DFT results

crystal, space group, method, result
half-Heusler HfIrSb, -, r²SCAN, electronic contribution to the dielectric constant 14.17
monoclinic Sn3SeS2, No. 14, "r2SCAN, of the electrons alone, at long wavelengths", refractive index 3.446; double refraction 0.194
CdI2-type nickel ditelluride, -, "r2SCAN+rVV10, for the best-conducting or the mean polarisation", first plasmon energy E_p (best-conducting or mean polarisation) 18.46 eV
triclinic NbO2Cl2, No. 2, r2SCAN+D4, atomic volume 18.7 Å^3/atom
ThGeO4, I41/amd, HSE06, computed band gap E_g 5.82 eV
monoclinic Na2LiNbSe4, No. 5, r2SCAN+rVV10, net magnetization 0.00 Bohr magnetons per atom
Ba2Au2SiAs, P-6m2, r²SCAN, formation energy from the elements -0.86 eV atom⁻¹
tetragonal LiCu2VO4, No. 82, r²SCAN, net magnetization 0.00 Bohr magnetons per atom